Within PBE+D3(BJ), WZ indium arsenide is found to have a softest optical mode frequency at q = 0 (negative if unstable) of 36.31 cm⁻¹.

Experimentally, ZrO2 (tetragonal, P42/nmc) has a refractive index of 2.05 (film, visible region, approximate). Experimentally, unstrained ZrO2 (tetragonal, P42/nmc) has an electronic permittivity of 4.9 (average over directions). zirconia [P4_2/nmc] (-3.6% biaxial strain in the (110) plane) was studied in PBE, where its softest optical mode frequency at q = 0 (negative if unstable) equals 128.6 cm⁻¹, its relative permittivity ε_r (electronic contribution, averaged over directions) equals 5.588 and its static refractive index n(0) averaged over directions equals 2.364.